First-principles data

One Ne atom in hydrogenated amorphous silicon nitride (a-SiN:H, 20 at.% H, Si44N62H26 supercell) (transition structure at the bottleneck site of one cell, centred 1.43 Å from the nearest atom of the original gas-free glass, encircled by 9 Si and 9 N ring atoms, nearest contact neon to hydrogen at 1.96 Å) was studied in r2SCAN+rVV10 (remark: the glass is a bond-switching model), where its harmonic wavenumber of the guest with the glass held still (highest mode) equals 350 cm-1 and its harmonic wavenumber of the guest with the glass held still (2nd highest mode) equals 190 cm-1.
the dissociative attachment process e + RuCl(CO)4 → Cl⁻ + Ru(CO)4 in the gas phase was studied in ωB97M-V//ωB97X-D3(BJ) (remark: not checked against measurements), where its thermochemical threshold energy at 0 K equals -0.64 eV.
Within RPBE on rescaled r2SCAN geometries, the bound B–vacancy pair, with the vacancy on the Al site, in ScAl3 [#221] (4 Al and 4 Sc around the boron atom) (remark: not checked against measurements) is found to have a binding energy of interstitial B to the vacancy (positive if they attract, without zero-point energy) of 0.58 eV and a binding energy of interstitial B to the vacancy (positive if they attract, with zero-point energy from r2SCAN) of 0.65 eV.
The band of the N-H stretch of weakly hydrogen-bonded NH bonded to three Al (2 modes per cell) at the reacting site before the step N-H* + HfCl4 → N-HfCl3* + HCl on AlN(10-10) slab with a single H adsorbed on every top-layer N and a single NH2 on every top-layer Al (0.9 nm² supercell) was studied in r2SCAN+rVV10, where its mean length of the stretching bonds equals 1.029 Å, its Cartesian force constant between the bond's two atoms (along the bond) equals 36.0 eV/Å² and its hydrogen-bond length from H to N equals 2.24 Å.
Within transition-state theory on rev-vdW-DF2//r2SCAN+rVV10, the etch step *ReCl2 + *Cl → ReCl3(g) (the Re is an adatom, and takes Cl from the terrace) on Re(0001) with 1.0 Cl per nm² on its terrace (1.05 nm² cell) (remark: not checked against measurements; a higher saddle may lie on the way; the products lie above the transition state) is found to have a log10 of the rate constant of crossing the barrier in s⁻¹ (25 °C) of -4.6, a log10 of the rate constant of crossing the barrier in s⁻¹ (250 °C) of 3.0 and a log10 of the rate constant of crossing the barrier in s⁻¹ (600 °C) of 7.0.
one strontium atom on an unsupported 1H-MoS2 monolayer with two neighbouring sulfur vacancies on the upper side was studied in RPBE on r2SCAN+rVV10 geometries (remark: the same calculation in r2SCAN+rVV10 missed its lab check), where its binding energy (at its deepest site, against the free atom, positive if bound) equals 3.24 eV, its energy relative to the free atom (at the transition state for passing through) equals 4.86 eV, its energy relative to an adatom on the pristine sheet (at its deepest site) equals -2.69 eV and its energy relative to an adatom on the pristine sheet (at the transition state for passing through) equals 5.40 eV.
Interstitial O next to interstitial O in α-quartz SiO2 [P3221] (charge +1, spin 1/2, about C2 symmetry, nucleus: O with 1 O at 1.16 Å, part of the defect and with the most spin, mean of 2 alike) was studied in HSE06, where its net p spin on the atom (in its PAW sphere) equals 0.429 electrons.
Within CCSD(T)//ωB97X-D3(BJ), the gas-phase dissociative ionization e⁻ + SiHMeCl → SiMeCl + H⁺ + 2 e⁻ (remark: not checked against measurements) is found to have a thermochemical threshold energy at 0 K of 16.01 eV.
Within LDA, wurtzite-type GaN with boron substituted on 8.33% of the cation sites ((0001) layer biaxially strained by -2%, one Ga44B4N48 quasirandom cell, no configurational averaging) (remark: not checked against measurements) is found to have a static permittivity perpendicular to c (at fixed strain) of 9.30 and a static permittivity along c (at fixed strain) of 10.78.
MoO2Cl2 adsorbed on a full inhibitor layer of acetylacetone (enol) (bound by Hacac → C5H7O2* + ½ H2; 2.7 per nm²), less one molecule per cell, on bare W(110) slab (1.48 nm² surface unit cell) was studied in r2SCAN+rVV10 (remark: not checked against measurements), where its molecular adsorption energy (negative if bound) equals -5.54 eV.
the gas-phase ion-pair formation e⁻ + SiBr(OMe)2 → SiBr(OMe)⁻ + OCH3⁺ (rearranged) + e⁻ was studied in r2SCAN-D4//ωB97X-D3(BJ) (remark: not checked against measurements), where its thermochemical threshold energy at 0 K equals 9.64 eV.
gaseous MoCl4(OtBu) (name: (tert-butoxo)tetrachloromolybdenum) was studied in r2SCAN-D4//ωB97X-D3(BJ) (remark: not checked against measurements), where its vertical ionization energy equals 8.19 eV, its adiabatic ionization energy (the cation is rearranged) equals 7.84 eV, its vertical electron affinity equals 2.08 eV, its adiabatic electron affinity equals 3.18 eV and its anion vertical detachment energy equals 3.42 eV.
Within HSE06 band edges on the r2SCAN+rVV10 line-up, a shorted capacitor of polar (Pca21) Hf0.5Zr0.5O2 (111) between Ru(0001) electrodes (6 cation planes thick, ordered alloy, hcp Ru strained to fit the film, abrupt single-domain model, polarization counted from cubic fluorite, with 1 O added for each outermost cation at its top interface, polarized toward the top interface) (remark: this method missed its lab check) is found to have an electron barrier (interface that the polarization points away from) of 2.30 eV, an electron barrier (interface that the polarization points toward) of 3.07 eV, a hole barrier (interface that the polarization points away from) of 3.46 eV and a hole barrier (interface that the polarization points toward) of 2.69 eV.
An O atom (of a hydroxyl; neighbours Ga at 1.85 Å (which has 5 O), Ga at 2.04 Å (5 O); H at 0.982 Å; 0.98 Å from the defect) at interstitial H (charge +1; as a hydroxyl; nearest metals Zn at 2.4 Å, Ga at 2.4 Å, Ga at 2.5 Å, Ga at 2.5 Å and Zn at 2.6 Å) in amorphous 1:3:6 indium-gallium-zinc oxide (spectrum broadened by 1 eV, photon energies calibrated using the experimental ZnO peak) was studied in LAK with a full core hole on r2SCAN geometries (remark: not checked against measurements; a learned potential made the glass; includes a lasting rearrangement of the glass), where its peak cross-section of the O K-edge absorption (the only peak) equals 1.47 Mb.
Within PBEsol on HSE06 geometries, the point defect C_Al in corundum (Al2O3) (charge +3, spin 1, about C1 symmetry, nucleus: O with 4 Al at 1.87 to 2.06 Å, 2.44 Å from the atom with the most spin) (remark: the sign means little, as η is near 1) is found to have a quadrupole coupling eQVzz/h of ¹⁷O of -1.50 MHz.
The point defect Au_In in zinc blende InAs was studied in HSE06, where its distance from the Au atom to its nearest neighbour, As (charge 0) equals 2.50 Å and its displacement of the Au atom from the lattice site (charge 0) equals 0.05 Å.